Computed values

| Compound | Space group | System | Theory | Remark | Result |
|---|---|---|---|---|---|
| Sr2RuNbO6 | I4/m, #87 | - | SCAN | - | mean density of states in a window of roughly ±0.2 eV centred on E_F 0.312 states/eV per atom; spin polarisation near the Fermi level -99.90 %; maximum spin magnetic moment on a single atom 0.792 μB |
| Sn3Si2C3 | P3m1, #156 | on the lattice of Ge3Si2C3 | PBEsol | - | mean density of states in a window of roughly ±0.2 eV centred on E_F 0.225 states/eV per atom |
| Mo2Nb3N5 | R-3m | - | LDA | - | mean density of states in a window of roughly ±0.2 eV centred on E_F 0.617 states/eV per atom |
| HfZrN2 | P-6m2, #187 | - | PBE | - | mean density of states in a window of roughly ±0.2 eV centred on E_F 0.264 states/eV per atom; average Fermi velocity 6.221 10⁵ m/s |
| Bi2InGaO6 | P-3m1, #164 | - | PBEsol | doubtful | mean density of states in a window of roughly ±0.2 eV centred on E_F 0.038 states/eV per atom |
| TaTiRu2 | P4/mmm, #123 | - | PBEsol | - | mean density of states in a window of roughly ±0.2 eV centred on E_F 0.784 states/eV per atom; average Fermi velocity 3.183 10⁵ m/s |
| Hg2AsBr | R-3m | on the lattice of Hg2PBr | r2SCAN | - | mean density of states in a window of roughly ±0.2 eV centred on E_F 0.301 states/eV per atom; average Fermi velocity 7.104 10⁵ m/s |
| rock-salt ZrN | Fm-3m | +1.5% uniaxial strain along [001], other dimensions held | PBEsol | - | mean density of states in a window of roughly ±0.2 eV centred on E_F 0.333 states/eV per atom; average Fermi velocity 10.14 10⁵ m/s; energy difference ΔE with respect to the unstrained lattice 4.257 meV atom⁻¹; uniaxial stress (tension positive) 7.924 GPa |
| TiGeSi | C2/c, #15 | -1% uniaxial strain along [001] | PBE | - | mean density of states in a window of roughly ±0.2 eV centred on E_F 0.367 states/eV per atom; energy difference ΔE with respect to the unstrained lattice 1.348 meV atom⁻¹; uniaxial stress (tension positive) -2.774 GPa |
| HfVO4 | I-4m2, #119 | started as I-4m2 | LDA | - | mean density of states in a window of roughly ±0.2 eV centred on E_F 0.537 states/eV per atom; spin polarisation near the Fermi level 88.81 %; maximum spin magnetic moment on a single atom 0.876 μB |
| Cu3IBr2 | P-3m1 | - | AM05 | doubtful | mean density of states in a window of roughly ±0.2 eV centred on E_F 0.130 states/eV per atom |
| FeNi2O3 | P-3m1, #164 | -0.8% biaxial strain in the (10-10) plane | PBE | not the ground state | mean density of states in a window of roughly ±0.2 eV centred on E_F 0.830 states/eV per atom; spin polarisation near the Fermi level -51.42 %; maximum spin magnetic moment on a single atom 3.623 μB |